Calculated properties

Calculations on BaAu5 (F-43m, no. 216) with HSE06 hybrid DFT yield a calculated band gap of 0.00 eV. In the lab, BaAu5 (P6/mmm) shows a band gap of 0 eV (a metal, no gap).
With GFN1-xTB (tight binding), we obtain for SiGe (Pmma, no. 51) ((010)-plane biaxial strain: +4.5%) an atomic volume of 24.6 Å3/atom.
With HISS, we obtain for Ti4IrPt (P4/mmm, no. 123) a minimum optical phonon frequency ω_min at the Γ point (imaginary modes negative) of 91.14 1/cm.
With r2SCAN+SOC, we obtain for TiHf2Ga (P4/mmm, no. 123) an atomic volume of 18.5 Å3/atom.